Calculated properties

formula & space group & case & functional & formation energy E_f [eV] \\
\hline
VTi₂ZrN₄ & F222, #22 & neutral vacancy on the Zr sublattice, vs. pure elements, 32 atoms/cell & MACE-MPA-0 (machine-learned potential) & 3.66 \\